Calculated properties

DFT (PBEsol) run on MnCo3 in P63/mmc finished: density = 9.44 g/cc, energy relative to the most stable decomposition products = 62 meV atom⁻¹, D(EF) = 1.12 per eV per atom
r2SCAN+U run on triclinic PdNiBa2O5 in P1 finished: density = 6.00 g/cc, energy relative to the most stable decomposition products = 70 meV atom⁻¹
r2SCAN meta-GGA run on tetragonal Ba5C2F2 in I4/mmm finished: density = 3.68 g/cc, atomization energy per atom = 4.41 eV/atom, D(EF) = 0.58 per eV per atom
r2SCAN meta-GGA run on orthorhombic Al3NiGe3 in Cmcm finished: density = 4.53 g/cc, energy relative to the most stable decomposition products = 80 meV atom⁻¹, atomization energy per atom = 4.02 eV/atom, D(EF) = 0.23 per eV per atom
r2SCAN+rVV10 run on orthorhombic Mg3LaAs3 in Pnnm finished: density = 4.10 g/cc, atomization energy per atom = 3.76 eV/atom
r2SCAN+rVV10 run on monoclinic SnTiAg2O6 in P2 finished: density = 6.43 g/cc, energy relative to the most stable decomposition products = 26 meV atom⁻¹, atomization energy per atom = 4.83 eV/atom, D(EF) = 0.21 per eV per atom
r2SCAN+rVV10 run on orthorhombic InCuBi2O6 in Pbam finished: density = 8.36 g/cc, energy relative to the most stable decomposition products = 86 meV atom⁻¹, atomization energy per atom = 4.15 eV/atom, D(EF) = 0.13 per eV per atom
r2SCAN meta-GGA run on tetragonal Ni3BaSe4 in I-42m finished: density = 5.83 g/cc, energy relative to the most stable decomposition products = 192 meV atom⁻¹, atomization energy per atom = 3.93 eV/atom, D(EF) = 0.67 per eV per atom
r2SCAN meta-GGA run on monoclinic Ru2CaSe5 in Pc finished: density = 6.43 g/cc, energy relative to the most stable decomposition products = 218 meV atom⁻¹, atomization energy per atom = 4.17 eV/atom, D(EF) = 0.12 per eV per atom
r2SCAN meta-GGA run on Fe3NS2 in Cmc21 finished: density = 4.30 g/cc, energy relative to the most stable decomposition products = 60 meV atom⁻¹, atomization energy per atom = 4.47 eV/atom
r2SCAN meta-GGA run on rhombohedral MoCrGaTe4 in R3m finished: density = 6.68 g/cc, energy relative to the most stable decomposition products = 76 meV atom⁻¹, atomization energy per atom = 3.33 eV/atom
r2SCAN meta-GGA run on monoclinic Nb3N4 in C2/m finished: density = 6.90 g/cc, energy relative to the most stable decomposition products = 20 meV atom⁻¹, atomization energy per atom = 6.69 eV/atom, D(EF) = 0.17 per eV per atom
r2SCAN+rVV10 run on YRu3P4 in Cmcm finished: density = 6.87 g/cc, energy relative to the most stable decomposition products = 355 meV atom⁻¹, atomization energy per atom = 5.45 eV/atom, D(EF) = 0.36 per eV per atom
r2SCAN meta-GGA run on rhombohedral InTlK2O4 in R-3m finished: density = 6.35 g/cc, energy relative to the most stable decomposition products = 9 meV atom⁻¹, atomization energy per atom = 3.67 eV/atom
r2SCAN+rVV10 run on CuIn3Te5 in C2 finished: density = 5.85 g/cc, energy relative to the most stable decomposition products = 4 meV atom⁻¹, atomization energy per atom = 3.12 eV/atom; vs expt.: CuIn3Te5 (sphalerite, F-43m): density = 5.94 g/cm³ (experimental, not X-ray)
r2SCAN meta-GGA run on monoclinic WLaSr3N5 in P2_1/c finished: density = 5.97 g/cc, energy relative to the most stable decomposition products = 39 meV atom⁻¹, atomization energy per atom = 5.34 eV/atom
r2SCAN meta-GGA run on hexagonal Mo2Cr2N3 in P6_3/mmc finished: density = 7.84 g/cc, atomization energy per atom = 5.26 eV/atom, D(EF) = 0.354 per eV per atom
r2SCAN+rVV10 run on Hg2Se in R-3m finished: density = 9.63 g/cc, energy relative to the most stable decomposition products = 86 meV atom⁻¹, atomization energy per atom = 1.46 eV/atom, D(EF) = 0.11 per eV per atom
r2SCAN+U+rVV10 run on cubic Fe4Mn3F18 in I-43m finished: density = 4.42 g/cc, energy relative to the most stable decomposition products = 133 meV atom⁻¹
r2SCAN+rVV10 run on trigonal Ge5Te3 in P-3m1 finished: density = 5.75 g/cc, energy relative to the most stable decomposition products = 14 meV atom⁻¹, atomization energy per atom = 3.51 eV/atom, D(EF) = 0.09 per eV per atom
r2SCAN meta-GGA run on orthorhombic TiHf2N4 in Pnma finished: density = 10.23 g/cc, energy relative to the most stable decomposition products = 54 meV atom⁻¹, atomization energy per atom = 6.99 eV/atom
r2SCAN+U run on Ni6GeO8 in Fm-3m finished: density = 6.31 g/cc
r2SCAN+U run on monoclinic Ir2MnO5 in C2/m finished: density = 9.88 g/cc, energy relative to the most stable decomposition products = 79 meV atom⁻¹, D(EF) = 0.38 per eV per atom
r2SCAN meta-GGA run on rhombohedral MgSc3H6 in R-3m finished: density = 2.62 g/cc, energy relative to the most stable decomposition products = 52 meV atom⁻¹, atomization energy per atom = 3.40 eV/atom, D(EF) = 0.21 per eV per atom